Simulation summary

compound, space group, case, method, remark, result
a-InGaZnO4 at a low density of 5.53 g/cm³, -, "O atom (bonded to 2 Ga and 1 Zn; 2.88 Å from the defect) at interstitial H (charge -1; as H on metal; nearest metals Zn at 1.7 Å, In at 1.9 Å, Ga at 3.1 Å, Ga at 3.4 Å and Zn at 3.4 Å)", r²SCAN, such values missed their lab check; a learned potential made the glass; usually not the lowest form at this charge, ¹⁷O quadrupolar coupling constant C_Q 5.56 MHz; electric-field-gradient (EFG) asymmetry η 0.50
OH⁻ attack on the germanium model cluster GeH(GeH3)2-H in water with cleavage of the Ge–H bond, -, "2 additional explicit H₂O, etchant at 1 mol L⁻¹, associative reaction path", ωB97M-V/C-PCM//B3LYP-D4, "this method missed its lab check; no saddle was found, so a constrained structure stands in for it", "relative free energy of TS2 at 25 °C (Ge-H cleavage, separated reactants taken as zero) 111.9 kJ/mol"
2H-tungsten disulphide, -, "C(S)-C(S), 2H polytype, at the measured lattice, charge -2, atom: W with 2 C at 2.03 Å and 4 S at 2.39 Å, 2.0 Å from the defect", r²SCAN, -, W Bader charge q (ground state) 1.54 e; W Bader charge variation ΔQ with respect to the perfect lattice 0.16 e
"interfacial Sn in the Cu(111)/Al2O3(0001) coincidence interface (alpha polymorph of Al2O3, O-terminated)", -, "one solute atom per 0.72 nm², with Al2O3 strained -4.2% and -4.2% to fit a 13:4 surface-cell match at 13.9° rotation", r²SCAN, "not checked against measurements; an idealized interface, with no sites tried inside the Al2O3; the host has moments that may be an artifact", "E_seg,min (from a bulk Cu substitutional site, negative if bound) -1.74 eV"
bare Ru(0001) surface, -, "ordered monolayer of the phosphonic acid C12H27O3P (R-PO(OH)2 → RPO3* + H2, R = dodecyl), grafting density 3.97 molecules/nm², 1 per simulation cell", BEEF-vdW on rev-vdW-DF2 geometries, this kind of calculation missed its lab check; such changes were mostly too negative, work function change upon coating -0.92 eV
regular Ga-O bond near the interface of amorphous Al2O3 on β-Ga2O3(-201), -, "1.8 Å into the β-Ga2O3 from interface 1, total charge 0, reaction: Ga-O + H2 → Ga-H + H-O", HISS + transition-state theory with a kT/h prefactor, one path at one site in one model; the products have a lower arrangement; not checked against measurements, base-10 logarithm of the reverse rate constant (s⁻¹) including zero-point energy at 125 °C 10.5; base-10 logarithm of the reverse rate constant (s⁻¹) including zero-point energy at 400 °C 11.7
gallium(III) nitride, -, "N(i)-Si(Ga), charge state 0", r²SCAN, -, "N Bader charge averaged over 2 atoms located 3.3 Å from the center of the defect -1.61 e; Q_Ga (Bader, single atom at r = 3.6 Å from the defect centre) 1.62 e; Ga Bader charge averaged over 2 atoms located 3.8 Å from the center of the defect 1.61 e; N Bader charge averaged over 2 atoms located 4.6 Å from the center of the defect -1.62 e"
otherwise H-terminated Ge(001)-(2×1) with a top layer of Si, -, "reaction Cl* + H* → HCl(g) (recombinative desorption; both atoms leave one Si atom) with both atoms from the first of two neighbouring top atoms that aren't dimerised (SiH-Cl and SiH-H), periodic surface cell, 2.56 nm²", HSE06-D3(BJ)//r²SCAN+rVV10, r2SCAN+rVV10 missed its lab check on barriers, reaction barrier 2.74 eV; backward barrier from the adsorbed products 0.52 eV
antipolar o-Hf0.25Zr0.75O2 (Pbca), -, "stress-free, Zr24Hf8O64 SQS supercell, one configuration", HSE06 on r²SCAN+rVV10 geometries, not checked against measurements, energy relative to the polar o-phase (Pca2_1) -9.0 meV per formula unit
the gas-phase dissociative ionization e⁻ + Htfac → CF3C(OH)CHC(O)CH2⁺ (rearranged) + H + 2 e⁻, -, parent molecule: trifluoroacetylacetone (enol), B2GP-PLYP-D3(BJ)//ωB97X-D3(BJ), this method's mean absolute error is over its lab check's limit, thermochemical reaction threshold ΔE(0 K) 12.28 eV
"H atom transfer from adsorbed CH3CHC to the Si-terminated NiSi2(111) surface, leaving CH2CHC*", -, -, harmonic transition-state theory on optB88-vdW//rev-vdW-DF2, the same calculation in rev-vdW-DF2 missed its lab check on barriers, "log10(k_f/s⁻¹) at 200 °C 3.2; log10(k_f/s⁻¹) at 300 °C 5.0; log10(k_f/s⁻¹) at 400 °C 6.2; log10 of the site-normalized backward rate constant in s⁻¹ at unit coverages, 300 °C 4.7"
gaseous Al(SH)2, -, name: bis(sulfanyl)aluminium, CCSD(T)//ωB97X-D3(BJ), not checked against measurements, vertical ionization energy 7.99 eV; adiabatic ionization energy 7.16 eV; E(neutral) − E(anion) with both at the neutral equilibrium geometry 1.58 eV; adiabatic electron affinity (AEA) 2.03 eV; anion VDE 2.38 eV
(0001) facet of hexagonal wurtzite ZnO hydroxylated to 5.6 bridging OH sites per nm², -, "band of the skeletal bend at Mo bonded to Cl and four O (mixed with the Zn-O stretch of OH bonded to Mo and Zn; the lower in wavenumber of 2 such; one mode per cell) at the reacting site after the step O-H* + MoO2Cl2 → O-MoO2Cl* + HCl, supercell cross-section 1.1 nm²", r²SCAN+rVV10, such values missed their lab check in r2SCAN+rVV10; the slab has an unscreened polarization field; the product may have lower forms, wave number (harmonic) 354 1/cm; harmonic vibrational frequency upon H-to-D isotopic substitution 343 1/cm
AlEt3 adsorbed on bare C54-TiSi2(001), -, "not dissociated, surface concentration 0.64E14 cm-2", r²SCAN+rVV10, "not checked against measurements; the thin slab distorts; counts from the monomer, though the vapour can be largely dimers; the surface is metastable, as it has a lower form", E_ads (negative for stable adsorption) -2.25 eV
intermediate of the gas-phase ligand exchange Ni(CH2CHCH2)Cp + BH3 → NiHCp + BH2CH2CHCH2, -, "singlet state, old and new bonds both present", PW6B95-D3(BJ)//ωB97X-D3(BJ), not checked against measurements, enthalpy change from the free reactants at 298 K -86.0 kJ/mol
indium(III) nitride, "P6_3mc, no. 186", "Sn substituting for In at the I1 intrinsic stacking fault on (0001), charge state +1", r²SCAN, -, tin Bader net charge at the nearest site to the fault plane 1.99 e; nearest-neighbour distance of Sn at the site closest to the fault plane 2.087 Å; Bader charge of Sn far from the fault 2.00 e; shortest interatomic distance to Sn at a site far from the fault 2.087 Å
"amorphous Si3N4 film surface with NH2 and NH site densities of 4.3 and 4.3 nm⁻², respectively", -, "RuO4 adsorbed on a full inhibitor layer of CF3COOH (bound by CF3COOH + NH2* → C2O2F3* + NH3; 3.4 per nm²), simulation cell cross-section 1.16 nm²", r²SCAN+rVV10, one patch of a glass that a learned potential made; the slab has a lower form, d_min(O_molecule–H_surface) 2.17 Å; height of the precursor's Ru relative to the undisturbed layer's topmost non-H atom -1.5 Å; net Bader charge on the adsorbed molecule -0.04 e
the gas-phase dissociative ionization e⁻ + Zr(MeCp)Me → ZrMe⁺ + MeCp + 2 e⁻, -, -, PBE0-D3(BJ)//ωB97X-D3(BJ), not checked against measurements, thermochemical reaction threshold ΔE(0 K) 10.64 eV
Rh_i in a-SiN:H ([H] = 20 at.%), -, "-1 charge state, Fermi level at the middle of the gap, averaged over supercells using the most stable site in each", r²SCAN+rVV10 on r²SCAN geometries, not checked against measurements; the glass is a bond-switching model; the glass settled further in some cells, solution energy with bulk rhodium as the reference state 1.23 eV; E_sol (ref. free Rh atom) -4.56 eV
dissociative ionization of gaseous Ru(CO)2(NH3) to Ru(CO)(NH3)⁺ + CO + 2e⁻ by electron impact, -, -, CCSD(T)//ωB97X-D3(BJ), not checked against measurements; a large triples correction; a ground state's spin is unsure, thermochemical reaction threshold ΔE(0 K) 8.73 eV
copper, "Fm-3m, no. 225", substitutional Zr on the Cu site at the (111) extrinsic stacking fault, r²SCAN, not checked against measurements, "ΔE_seg (site adjacent to the fault plane, nearest position, negative = segregation favored) -0.060 eV"
surface reaction CHCO_ads → CH_ads + CO_ads over Mo(110), -, -, r²SCAN+rVV10//rev-vdW-DF2, the same calculation in rev-vdW-DF2 missed its lab check, barrier height from the adsorbed reactant to the transition state 0.77 eV
gas-phase ion-pair formation e⁻ + GeMe(SiH3) → Ge(SiH3)⁺ + CH3⁻ + e⁻, -, -, r²SCAN-D4//ωB97X-D3(BJ), not checked against measurements, thermochemical reaction threshold ΔE(0 K) 10.29 eV
CH3CCCCH2 adsorbed on CsCl-type RuSi(110) with Ru/Si termination, -, -, optB88-vdW//rev-vdW-DF2, the same calculation in rev-vdW-DF2 missed its lab check, formation energy relative to CH4(g) and H2(g) 6.16 eV